First-principles data

TiVO4 (space group I-4m2) | MACE-MPA-0 (machine-learned potential) | minimum optical phonon frequency ω_min at the Γ point (imaginary modes negative): 26.47 cm-1